A recoiling As atom in GaAs in F-43m (bonded to 4 Ga, 144-atom cell at 0 K, kicked along [-0.08 -1 -0.75], 33° from pointing at a bonded neighbour, on a line that passes 0.6 Å from the As atom 4.0 Å ahead, one trajectory after a recoil of 24.8 eV) was studied in r2SCAN molecular dynamics, where its time to peak potential energy equals 157.7 fs, its recoil atom displacement at peak potential energy equals 4.63 Å, its As–As distance of closest approach in the simulation cell equals 2.01 Å, its As–Ga distance of closest approach in the simulation cell equals 1.75 Å and its Ga–Ga distance of closest approach in the simulation cell equals 2.30 Å.

Within r2SCAN molecular dynamics, a primary S recoil in S₂W (2H polytype, bonded to 3 W, 150-atom cell at 0 K, at r2SCAN+rVV10's lattice, kicked about 3° off the line of one of its bonds, towards that neighbour, 3° from pointing at a bonded neighbour, 47° from the c axis, on a line that passes 0.1 Å from the W atom 2.4 Å ahead, one trajectory after a recoil of 17.2 eV) is found to have a time to peak potential energy of 11.9 fs, a recoil atom displacement at peak potential energy of 0.88 Å, a S–S distance of closest approach in the simulation cell of 1.76 Å, a S–W distance of closest approach in the simulation cell of 1.58 Å and a W–W distance of closest approach in the simulation cell of 2.54 Å.

Within r2SCAN molecular dynamics, a primary O recoil in HfO₂ (monoclinic baddeleyite structure, axes a < b < c, β = 99°, bonded to 4 Hf, 192-atom cell at 0 K, kicked along [0.17 -1 0.28], 30° from pointing at a bonded neighbour, on a line that passes 1.1 Å from the Hf atom 1.9 Å ahead, one trajectory after a recoil of 35.7 eV) is found to have a time to peak potential energy of 93.5 fs, a recoil atom displacement at peak potential energy of 2.12 Å, a Hf–Hf distance of closest approach in the simulation cell of 2.85 Å, a Hf–O distance of closest approach in the simulation cell of 1.36 Å and an O–O distance of closest approach in the simulation cell of 1.23 Å.

Within r2SCAN molecular dynamics, a primary Al recoil in Al₂O₃ (α-Al2O3 structure type, 6 coordinating O atoms, supercell of 190 atoms at 0 K, launched along [0.57 0.43 -1 -0.31] with 39.1 eV of kinetic energy, 3° from the vector to a coordinating atom, O atom 1.9 Å ahead lying 0.1 Å off the recoil line, individual trajectory) is found to have a time to peak potential energy of 67.8 fs, a recoil atom displacement at peak potential energy of 0.76 Å, an Al–Al distance of closest approach in the simulation cell of 2.26 Å, an Al–O distance of closest approach in the simulation cell of 1.14 Å and an O–O distance of closest approach in the simulation cell of 1.29 Å.

Within r2SCAN molecular dynamics, a recoiling C atom in C in Fd-3m (bonded to 4 C, 184-atom cell at 0 K, kicked along [-1 -0.32 -0.49], 54° from pointing at a bonded neighbour, on a line that passes 0.4 Å from the C atom 2.9 Å ahead, one trajectory after a recoil of 42.8 eV) is found to have a time to peak potential energy of 26.5 fs, a recoil atom displacement at peak potential energy of 2.95 Å and a C–C distance of closest approach in the simulation cell of 1.01 Å.